Calculations on holes in Mg5Pd10Si16 (F-43m) with HSE06+SOC yield an absolute Seebeck coefficient S(T = 600 K) at doping level N = 1e+18 cm⁻³ of -59 uV/K, an absolute Seebeck coefficient S(T = 600 K) at doping level N = 1e+19 cm⁻³ of -58 uV/K, an absolute Seebeck coefficient S(T = 600 K) at doping level N = 1e+20 cm⁻³ of -56 uV/K and an absolute Seebeck coefficient S(T = 600 K) at doping level N = 1e+21 cm⁻³ of 4 uV/K.
Calculations on positive charge carriers (holes) in SrCaMgF6 (P-31c) with HSE06+SOC (remark: The holes are so heavy that they may hop rather than move in bands, which the calculation assumes) yield an absolute Seebeck coefficient S(T = 600 K) at doping level N = 1e+18 cm⁻³ of 899 uV/K, an absolute Seebeck coefficient S(T = 600 K) at doping level N = 1e+19 cm⁻³ of 700 uV/K, an absolute Seebeck coefficient S(T = 600 K) at doping level N = 1e+20 cm⁻³ of 502 uV/K and an absolute Seebeck coefficient S(T = 600 K) at doping level N = 1e+21 cm⁻³ of 303 uV/K.